| crystal | symmetry | functional | remark | result |
|---|---|---|---|---|
| Sc4Os7Ge6 | Im-3m | DFT-r2SCAN | - | ratio of the second-largest to the largest principal plasma energy 1; flat-surface solar absorptance 50 %; visible light transmittance of a film 10 nm thick 25 %; −Re(ε)/Im(ε) at a wavelength of 300 nm 0.0101; reflectance R at λ = 300 nm 53 %; difference in reflectivity between polarization directions at a wavelength of 300 nm 0 points |
| CaYSi$_2$ | Pmmn | DFT-r2SCAN | - | ratio of the second-largest to the largest principal plasma energy 0.35; flat-surface solar absorptance 55 %; −Re(ε)/Im(ε) at a wavelength of 1064 nm 0.11; reflectance R at λ = 1064 nm 60 %; difference in reflectivity between polarization directions at a wavelength of 1064 nm 29 points |
| Y$_3$CuO | Cmcm | DFT-r2SCAN | - | ratio of the second-largest to the largest principal plasma energy 0.75; flat-surface solar absorptance 47 %; visible light transmittance of a film 200 nm thick 0.00 %; −Re(ε)/Im(ε) at a wavelength of 555 nm 0.37; reflectance R at λ = 555 nm 52 %; difference in reflectivity between polarization directions at a wavelength of 555 nm 4 points |
| Bi$_8$Se$_3$ | R-3m | r²SCAN+D4 | only rough, in a semimetal | ratio of the second-largest to the largest principal plasma energy 1 |
| Nd$_2$RhAg | P2$_1$/m | DFT-r2SCAN | - | ratio of the second-largest to the largest principal plasma energy 0.91; flat-surface solar absorptance 43 %; visible light transmittance of a film 10 nm thick 24 %; −Re(ε)/Im(ε) at a wavelength of 350 nm 0.402; reflectance R at λ = 350 nm 53 %; difference in reflectivity between polarization directions at a wavelength of 350 nm 7 points |
| Ti4FeZn | P4/mmm | DFT-r2SCAN | - | ratio of the second-largest to the largest principal plasma energy 1; flat-surface solar absorptance 42 %; visible light transmittance of a film 10 nm thick 17 %; −Re(ε)/Im(ε) at a wavelength of 633 nm 0.01; reflectance R at λ = 633 nm 61 %; difference in reflectivity between polarization directions at a wavelength of 633 nm 0 points |
| Pd$_5$Ag$_2$Sn | I4/mmm | DFT-r2SCAN | - | ratio of the second-largest to the largest principal plasma energy 0.97; flat-surface solar absorptance 33 %; visible light transmittance of a film 10 nm thick 25 %; −Re(ε)/Im(ε) at a wavelength of 633 nm 0.49; reflectance R at λ = 633 nm 65 %; difference in reflectivity between polarization directions at a wavelength of 633 nm 6 points |
| Pd$_7$Te | Fm-3m | DFT-r2SCAN | - | ratio of the second-largest to the largest principal plasma energy 1; flat-surface solar absorptance 34 %; visible light transmittance of a film 10 nm thick 20 %; −Re(ε)/Im(ε) at a wavelength of 633 nm 0.46; reflectance R at λ = 633 nm 66 %; difference in reflectivity between polarization directions at a wavelength of 633 nm 0 points |